According to r2SCAN+D4, As1 Cl1 Se1 (#186) has a volume of 24.2 Å³/atom.

At the rev-vdW-DF2 level, In4AlGaTe2Se4 (Cm) shows an energy of mixing from In2GaTeSe2 and In2AlTeSe2 in the Cm structure of 6.508 meV/atom.

According to DFT (LDA), a neutral titanium-site vacancy (V_Ti) in Al16 Rh7 Ti6 (#225) (relative to the pure elements, supercell of 29 atoms) (remark: doubtful: it includes the strain energy of another functional's geometry) has a defect formation energy of 2.64 eV.

According to SG4, the Ag1 Al1 Mg6(100) surface (#139) (4.5 Å thick) (remark: doubtful) has a work function of 3.70 eV.

According to DFT-r2SCAN, the ordered Sn0.25Ge0.75(110) surface (#25) (d_slab = 7.1 Å, hydrogen termination) has a distance between the film's outermost nuclei other than H of 5.842 Å and a shortest distance between two atoms other than H of 2.432 Å.

According to DFT-PBEsol, Cd3 S2 Se1 Te3 Zn3 (#8) has a hole mass (harmonic mean over directions) of 0.181 m_e and an energy of mixing from Cd6S2SeTe3 and Zn6S2SeTe3 in the Cm structure of 2.397 meV/atom.

At the DFT-r2SCAN level, the Mo3 V5(110) surface (#123) (4.3 Å thick) shows a work function of 4.59 eV.

At the r2SCAN+D3(BJ) level, C substituting for Se (site 1 of 4) in 4Hc-TaSe2 (P63mc) (1 in 24) shows a substitution energy of 2.73 eV.